bare RuAl(110), surface Ru atom (bonded to 6 Al and 4 Ru, and to 2 C and Co of the adsorbate; 0.2 Å above the adsorbate-free surface's top heavy atom) beside intact adsorbed Co(CO)3(NO), coverage 1.00 per nm² | RPBE ΔSCF on r2SCAN+rVV10 geometries (remark: its lab check passed, but had no case like this; at best metastable, as a reacted form is lower) | ruthenium 3d5/2 core-electron binding energy shift (ΔCEBE) from the same level in the substrate: 0.60 eV